DFT results

oxygen on Ag(111) at -4% strain by BEEF-vdW (Quantum ESPRESSO) => O adsorption energy at 1/4 ML coverage -0.0454 eV, adsorbate-induced work function change at 1/4 ML 1.4 eV
O/Hf(0001) at +1.5% strain by PET-MAD (a learned potential) => O adsorption energy at 1/4 ML coverage -7.46 eV, incremental adsorption energy of O from 1/4 to 1/2 ML coverage -7.04 eV, differential O adsorption energy from 1/2 to 1 ML -6.54 eV, perpendicular O vibrational frequency at 1/4 ML 464 cm^-1
O/Pd(111) at +2% strain by HSE06 (our DFT code) => O adsorption energy at 1/4 ML coverage -1.33 eV, incremental adsorption energy of O from 1/4 to 1/2 ML coverage -0.773 eV, differential O adsorption energy from 1/2 to 1 ML 0.785 eV, adsorbate-induced work function change at 1/4 ML 0.67 eV
oxygen on a monolayer of Re on Os(0001) by PET-MAD (a learned potential) => O adsorption energy at 1/4 ML coverage -4.38 eV, incremental adsorption energy of O from 1/4 to 1/2 ML coverage -4.44 eV, differential O adsorption energy from 1/2 to 1 ML -3.80 eV, perpendicular O vibrational frequency at 1/4 ML 525 cm^-1
O_ads on Os/Ru(0001) capped with one monolayer of Ni (strain = -2.5%) by PET-MAD (a learned potential) => O adsorption energy at 1/4 ML coverage -3.60 eV, incremental adsorption energy of O from 1/4 to 1/2 ML coverage -3.00 eV, differential O adsorption energy from 1/2 to 1 ML -1.80 eV, perpendicular O vibrational frequency at 1/4 ML 462 cm^-1
O/Ir(111) at +3% strain by the mean of r2SCAN and BEEF-vdW => O adsorption energy at 1/4 ML coverage -1.86 eV, incremental adsorption energy of O from 1/4 to 1/2 ML coverage -1.42 eV, differential O adsorption energy from 1/2 to 1 ML -0.792 eV, adsorbate-induced work function change at 1/4 ML 0.06 eV, perpendicular O vibrational frequency at 1/4 ML 428 cm^-1, energy to exchange the top two layers with adsorbed oxygen 0.00 eV atom⁻¹
O/Sc(0001) at -4% strain by HSE06 (our DFT code, free layers: 2, layers: 4, vacuum ang: 18) => O adsorption energy at 1/4 ML coverage -6.69 eV, adsorbate-induced work function change at 1/4 ML -0.09 eV
oxygen on a monolayer of Ti on W(110) by HSE06 (our DFT code) => O adsorption energy at 1/4 ML coverage -6.28 eV, incremental adsorption energy of O from 1/4 to 1/2 ML coverage -5.71 eV, differential O adsorption energy from 1/2 to 1 ML -4.66 eV, adsorbate-induced work function change at 1/4 ML -0.22 eV
oxygen on a monolayer of Pt on Os on Ti(0001) at +4% strain by PET-MAD (a learned potential) => O adsorption energy at 1/4 ML coverage -2.60 eV, incremental adsorption energy of O from 1/4 to 1/2 ML coverage -1.95 eV, differential O adsorption energy from 1/2 to 1 ML -0.817 eV, perpendicular O vibrational frequency at 1/4 ML 337 cm^-1
oxygen on Co(0001) by the mean of r2SCAN and BEEF-vdW => O adsorption energy at 1/4 ML coverage -2.59 eV, incremental adsorption energy of O from 1/4 to 1/2 ML coverage -1.70 eV, differential O adsorption energy from 1/2 to 1 ML -0.842 eV, adsorbate-induced work function change at 1/4 ML 0.69 eV, perpendicular O vibrational frequency at 1/4 ML 503 cm^-1, energy to exchange the top two layers with adsorbed oxygen 0.00 eV atom⁻¹
O on V(110) by the mean of r2SCAN and BEEF-vdW => O adsorption energy at 1/4 ML coverage -5.15 eV, incremental adsorption energy of O from 1/4 to 1/2 ML coverage -4.55 eV, differential O adsorption energy from 1/2 to 1 ML -3.59 eV, adsorbate-induced work function change at 1/4 ML -0.16 eV, perpendicular O vibrational frequency at 1/4 ML 504 cm^-1, energy to exchange the top two layers with adsorbed oxygen 0.00 eV atom⁻¹
O adsorbed on monolayer Tc on Mo(110) under +6% strain by r2SCAN (our DFT code, free layers: 2, layers: 4) => O adsorption energy at 1/4 ML coverage -3.83 eV, incremental adsorption energy of O from 1/4 to 1/2 ML coverage -3.78 eV, differential O adsorption energy from 1/2 to 1 ML -3.02 eV, perpendicular O vibrational frequency at 1/4 ML 372 cm^-1
O adsorbed on monolayer Tc on Pt(111) under +2% strain by the mean of r2SCAN and BEEF-vdW => O adsorption energy at 1/4 ML coverage -3.99 eV, incremental adsorption energy of O from 1/4 to 1/2 ML coverage -3.49 eV, differential O adsorption energy from 1/2 to 1 ML -3.07 eV, adsorbate-induced work function change at 1/4 ML -0.11 eV, perpendicular O vibrational frequency at 1/4 ML 439 cm^-1, energy to exchange the top two layers with adsorbed oxygen 0.59 eV atom⁻¹
oxygen on a monolayer of Al on Ir on Al(111) at -1% strain by PET-MAD (a learned potential) => O adsorption energy at 1/4 ML coverage -5.14 eV, incremental adsorption energy of O from 1/4 to 1/2 ML coverage -5.66 eV, differential O adsorption energy from 1/2 to 1 ML -6.45 eV, perpendicular O vibrational frequency at 1/4 ML 397 cm^-1
oxygen on a monolayer of Mo on Rh on Ir(111) at +0.8% strain by PET-MAD (a learned potential) => O adsorption energy at 1/4 ML coverage -5.24 eV, incremental adsorption energy of O from 1/4 to 1/2 ML coverage -5.15 eV, differential O adsorption energy from 1/2 to 1 ML -4.68 eV, perpendicular O vibrational frequency at 1/4 ML 524 cm^-1
O on 2 ML Re/Nb(110) by PET-MAD (a learned potential) => O adsorption energy at 1/4 ML coverage -5.34 eV, incremental adsorption energy of O from 1/4 to 1/2 ML coverage -4.65 eV, differential O adsorption energy from 1/2 to 1 ML -3.77 eV, perpendicular O vibrational frequency at 1/4 ML 426 cm^-1
O/Al(111) at -2% strain by PET-MAD (a learned potential) => O adsorption energy at 1/4 ML coverage -5.40 eV, incremental adsorption energy of O from 1/4 to 1/2 ML coverage -5.55 eV, differential O adsorption energy from 1/2 to 1 ML -5.87 eV, perpendicular O vibrational frequency at 1/4 ML 417 cm^-1
O adsorbed on monolayer Pd on Ru(0001) under +0.8% strain by BEEF-vdW (VASP) => O adsorption energy at 1/4 ML coverage -0.739 eV, incremental adsorption energy of O from 1/4 to 1/2 ML coverage 0.0608 eV, differential O adsorption energy from 1/2 to 1 ML 1.24 eV, perpendicular O vibrational frequency at 1/4 ML 412 cm^-1
O_ads on Rh/Ir(111) capped with one monolayer of Pd (strain = +1%) by r2SCAN (our DFT code) => O adsorption energy at 1/4 ML coverage -1.10 eV, incremental adsorption energy of O from 1/4 to 1/2 ML coverage -0.594 eV, differential O adsorption energy from 1/2 to 1 ML 0.547 eV, adsorbate-induced work function change at 1/4 ML 0.81 eV
O on Sr(111) by PET-MAD (a learned potential) => O adsorption energy at 1/4 ML coverage -6.63 eV, incremental adsorption energy of O from 1/4 to 1/2 ML coverage -6.38 eV, differential O adsorption energy from 1/2 to 1 ML -5.99 eV, perpendicular O vibrational frequency at 1/4 ML 231 cm^-1
O/Ir(1 ML)/Ag/Pd(111) by the mean of r2SCAN and BEEF-vdW => O adsorption energy at 1/4 ML coverage -2.48 eV, incremental adsorption energy of O from 1/4 to 1/2 ML coverage -1.81 eV, differential O adsorption energy from 1/2 to 1 ML -0.665 eV, adsorbate-induced work function change at 1/4 ML 0.02 eV, energy to exchange the top two layers with adsorbed oxygen 0.71 eV atom⁻¹
O/Be(0001) at -3% strain by PET-MAD (a learned potential) => O adsorption energy at 1/4 ML coverage -4.31 eV, incremental adsorption energy of O from 1/4 to 1/2 ML coverage -3.94 eV, differential O adsorption energy from 1/2 to 1 ML -1.44 eV, perpendicular O vibrational frequency at 1/4 ML 526 cm^-1
O/Mg/Ir/Mg(0001) at -2.5% strain by PET-MAD (a learned potential) => O adsorption energy at 1/4 ML coverage -5.43 eV, incremental adsorption energy of O from 1/4 to 1/2 ML coverage -4.98 eV, differential O adsorption energy from 1/2 to 1 ML -4.08 eV, perpendicular O vibrational frequency at 1/4 ML 382 cm^-1
O/Mo(110) at -3% strain by r2SCAN (VASP, four layers) => O adsorption energy at 1/4 ML coverage -4.35 eV, incremental adsorption energy of O from 1/4 to 1/2 ML coverage -3.97 eV, adsorbate-induced work function change at 1/4 ML -0.01 eV